Simulation summary

With r2SCAN ΔSCF on r2SCAN+rVV10 geometries, we obtain for a Zn atom (in C2H5Zn; bonded to C, and to 2 O of the surface) of the adsorbed product of the step O-H* + ZnEt2 → O-ZnEt* + C2H6 on amorphous InGaZnO$_{4}$ with 6.9 OH groups/nm² (surface concentration Γ = 0.86 nm⁻²) (remark: its lab check passed, but had no case like this; one small patch, and a learned potential made the glass; the surface is metastable, as it has a lower form; the product may have lower forms) a Zn 2p3/2 binding energy shift relative to the substrate peak of 1.03 eV, a ΔBE_initial(Zn 2p3/2) vs. substrate peak of 1.02 eV and a core-hole screening contribution to the Zn 2p3/2 BE shift relative to the substrate signal of 0.01 eV.